Calculated properties

| formula | symmetry | method | electron band mass [m₀] |
|---|---|---|---|
| CdGaAlTe₄ | #82 | r2SCAN+rVV10 | 0.34 |